Calculated properties

Y₂Ge₃ (Immm) was studied in r2SCAN meta-GGA, where its width of the hyperbolic range of photon energy equals 0.00 eV, its chroma C* equals 1, its lightness L* equals 79, its redness a* equals -1, its yellowness b* equals 0.0 and its least plasma energy over polarisations equals 3.13 eV.

SrNi₂Al₅ (Immm) was studied in r2SCAN meta-GGA, where its volume equals 17.4 Å³ per atom.